Calculated properties

| Formula | Symmetry | System | Functional | Remark | Result | experiment |
|---|---|---|---|---|---|---|
| CoFe2Mn6 | Immm | - | DFT-PBEsol | - | average distance from Mn to its 8 nearest neighbors 2.394 angstrom | - |
| Ge2O3 | - | oxygen-site sulfur in a sheet, on 1 of 18 sublattice sites | DFT-r2SCAN | doubtful | ionization potential (IP) 6.2 eV | - |
| SnGa5Ti4 | P4/m | (1 1 0) facet, 4.5 Å slab | DFT-PBEsol | - | work function 3.8 eV | - |
| Ga3ZnMo2Ta4 | Amm2 | - | PET-OMAD-S (machine-learned potential) | - | G_VRH 100.5 GPa; Young's modulus (Voigt–Reuss–Hill average) 257.6 GPa; Γ-point frequency of the computational cell's topmost phonon branch 315.1 1/cm; ν (Hill average) 0.282; longitudinal acoustic velocity (polycrystalline average) 5.112 km s⁻¹; speed of sound (shear waves, polycrystal) 2.817 km s⁻¹ | - |
| BiMg8 | I4/mmm | (0 0 1) facet, 8.9 Å slab | HSEsol+SOC | - | theoretical VBM–CBM gap 0.0 eV | - |
| Mg3Y2SiGe | P-1 | - | SevenNet-l3i5 (machine-learned potential) | - | cell volume per atom 22 Å^3/atom | - |
| spinel Mg2GeO4 | - | - | evGW0@r2SCAN | - | theoretical width of the largest electronic gap close to EF 6.426 eV; theoretical HOMO-LUMO gap 6.426 eV | Mg2GeO4 (spinel, Fd-3m): optical gap = 5.1 eV (film, spectroscopic ellipsometry) |
| PtLa8Ge5 | I-4 | neutral lanthanum vacancy defect (9-fold site), 28-site supercell, all Δμ = 0 relative to the elemental phases | SevenNet-0 (machine-learned potential) | - | defect formation energy 1.9 eV | - |